Crystal; System; Theory; Remark; Arrhenius parameter Ea of molecular desorption at 400 °C [eV]; log10 of the first-order rate constant for molecular desorption in s⁻¹ at 250 °C; log10 of the first-order rate constant for molecular desorption in s⁻¹ at 400 °C; log10 of the first-order rate constant for molecular desorption in s⁻¹ at 550 °C
bare W(110); "TaCl5 adsorbed on a full inhibitor layer of aniline (bound by aniline → C6H6N* + ½ H2; 2.0 per nm²), 1.48 nm² cell"; transition-state theory on rev-vdW-DF2//r²SCAN+rVV10; "not checked against measurements; the inhibitors move aside, over an unknown barrier; with estimated vibrations"; 2.23; -3.7; 1.1; 4.2
clean (0001) surface of ruthenium; "MoCl5 adsorbed on a full inhibitor layer of 3-hexyne (bound by hexyne → C6H9* + ½ H2; 3.2 per nm²), in-plane cell area 1.57 nm²"; transition-state theory on rev-vdW-DF2//r²SCAN+rVV10; "not checked against measurements; each molecule is taken to wait as the bound ion; the adsorbed precursor is ionized, so this holds only at about one per cell; with estimated vibrations"; 1.14; 5.8; 8.3; 9.9